Simulation summary

Crystal	Symmetry	System	Theory	Remark	Largest screened d-shell local moment in the paramagnetic phase [Bohr magnetons]	Largest instantaneous d-shell moment m_inst [Bohr magnetons]
A-site-ordered perovskite Al4Mn3YO12	-	Pb dopant on a Mn site, 1 in 6	PBEsol+DMFT	not the ground state	3.977	4.052
Rh3W	P6_3/mmc	-	PBEsol+DMFT	-	0.077	1.278